Crystal & Case & Method & Remark & Bromine–host closest-approach distance [Å] & Coordination of Br \\
\hline
one bromine atom introduced into the amorphous WSi$_{2}$ structure & lowest-energy site, averaged over cells & r²SCAN & a most stable site has a host atom moved to another place, and a lower one may have been missed; a learned potential made the glass & 2.51 & 3.7 \\